Computed values

(101) Bi3Pd4 surface (space group #139), 10.4 Å slab by HSE06 (remark: doubtful: it includes the strain energy of another functional's geometry) => surface energy 0.77 J m-2